Simulation summary

Compound & Symmetry & Case & Method & Result & lab value \\
\hline
CoAg2Cu & No. 40 & -2% strain applied along the [010] axis & EAM (force field) & strain-induced change in total energy 1.976 meV/atom; axial stress under uniaxial loading (tensile positive) -2.149 GPa & - \\
Sn2GeSiO8 & I-4 & - & MACE-MPA-0 (machine-learned potential) & wavenumber of the lowest-lying optical phonon at the Brillouin zone centre (negative if imaginary) 90.13 1/cm & - \\
tetragonal GeO2 & - & pressure: 6 GPa & PBE+SOC & calculated VBM–CBM gap 1.92 eV & GeO2 (rutile, P42/mnm) at ambient pressure: band gap = 4.68 eV \\
SnCdGe2Sb4 & No. 8 & - & PET-OMat-S (machine-learned potential) & E_form 0.21 eV atom⁻¹ & - \\